First-principles data

When a free-standing (210) film of 12 cation layers cut from antipolar orthorhombic (Pbca) Hf0.5Zr0.5O2 (indexed on a 10.0 × 5.2 × 5.1 Å cell, Hf and Zr in alternate planes, bare) is calculated with r2SCAN+rVV10 (remark: not checked against measurements; the k-mesh can miss a band edge), the ionization energy of the surface with the higher vacuum level is 5.88 eV, the ionization energy of the surface with the lower vacuum level is 5.70 eV, the higher-vacuum-level-side electron affinity is 1.99 eV, the electron affinity (EA) on the lower-vacuum-level side is 1.81 eV and the theoretical Eg (counting any surface states) is 3.89 eV. We ran r2SCAN+rVV10 on a free-standing HfO2 slab (parent phase: monoclinic P21/c, orientation: (001), cation layers: 3) (without adsorbed species) (remark: not checked against measurements; it may have no barrier to the lower form; only metastable; the k-mesh can miss a band edge) and found that its ionization energy of the surface with the higher vacuum level is 7.39 eV, its ionization energy of the surface with the lower vacuum level is 7.16 eV, its higher-vacuum-level-side electron affinity is 3.29 eV, its electron affinity (EA) on the lower-vacuum-level side is 3.06 eV and its theoretical Eg (counting any surface states) is 4.10 eV. We ran one-shot HSE06 on r2SCAN+rVV10 orbitals and geometries on a freestanding (100)-oriented tetragonal ZrO2 (P42/nmc) thin film with a thickness of 8 cation layers (indexed in a 3.6 × 3.6 × 5.2 Å basis, double-sided replacement of oxygen with NH, 3 per side per 37 Å² cell) (remark: this method missed its lab check; it may have no barrier to the lower form; sensitive to the arrangement of H; only metastable; the k-mesh can miss a band edge) and found that its depth of the bulk valence band maximum below the higher of the two surface vacuum levels is 6.42 eV and its depth of the bulk valence band maximum below the lower of the two surface vacuum levels is 6.33 eV. When a (100)-cut slab of θ-Al2O3 (C2/m) with 6 cationic layers and vacuum on both sides (2×1 slab supercell, top and bottom each binding 3 HF per 33 Å² cell, (hkl) in the 11.8 × 2.9 × 5.6 Å setting) is calculated with one-shot HSE06 on r2SCAN+rVV10 orbitals and geometries (remark: this method missed its lab check; some molecules are loosely bound and turn easily; sensitive to the arrangement of H; the k-mesh can miss a band edge), the ionisation potential from the bulk valence band maximum averaged over the two faces is 8.90 eV. When a free-standing wurtzite (P6_3mc) GaN(10-10) slab with 3 cation layers (without adsorbed species) is calculated with HSE06 on r2SCAN+rVV10 geometries (remark: this method missed its lab check; the k-mesh can miss a band edge), the ionisation potential from the bulk valence band maximum averaged over the two faces is 6.51 eV. We ran one-shot HSE06 on r2SCAN+rVV10 orbitals and geometries on a free-standing (001) film of 7 cation layers cut from α-PbO2-type (Pbcn) SnO2 (indexed on a 4.7 × 5.7 × 5.2 Å cell, bare) (remark: not checked against measurements; the k-mesh can miss a band edge) and found that its IP (average of both sides) is 8.42 eV. When an isolated slab of 4 cation layers cleaved from bulk α-Ga2O3 (corundum, R-3c) along the (11-20) plane (pristine surface, indexed using lattice parameters 5.0, 5.0 and 13.4 Å) is calculated with r2SCAN+rVV10 (remark: the same calculation in HSE06 missed its lab check; it may have no barrier to the lower form; only metastable; the k-mesh can miss a band edge), the depth of the bulk valence band maximum below the higher of the two surface vacuum levels is 8.64 eV and the depth of the bulk valence band maximum below the lower of the two surface vacuum levels is 8.36 eV. We ran one-shot HSE06 on r2SCAN+rVV10 orbitals and geometries on a free-standing (100)-oriented anatase TiO2 film (I41/amd, 8 cation layers thick) (2×1 in-plane cell, uptake of 4 HCl per face per 72 Å²) (remark: this method missed its lab check; sensitive to the arrangement of H; the k-mesh can miss a band edge) and found that its ionisation potential from the bulk valence band maximum averaged over the two faces is 9.16 eV. When an unsupported MgO(210) film (NaCl structure, Fm-3m, 14 cation layers) (without adsorbed species) is calculated with r2SCAN+rVV10 (remark: not checked against measurements; the k-mesh can miss a band edge), the IP (average of both sides) is 5.60 eV, the electron affinity averaged over both surfaces is 1.75 eV and the theoretical Eg (counting any surface states) is 3.85 eV.